[r²SCAN+rVV10] In4SbAsP2 (I-4): shear modulus = 29 GPa, elastic modulus (E) = 75 GPa
[DFT (r2SCAN)] C2 Ti1 W1 (P6₃/mmc, no. 194): shear modulus = 215 GPa, elastic modulus (E) = 524 GPa
[r²SCAN+rVV10] Ca1 Se4 Y2 (I4̄2d, no. 122): shear modulus = 34 GPa, elastic modulus (E) = 86 GPa
[DFT (r2SCAN)] Cs1 Cu1 Hf1 Se3 (Cmcm, no. 63): shear modulus = 24 GPa, elastic modulus (E) = 60 GPa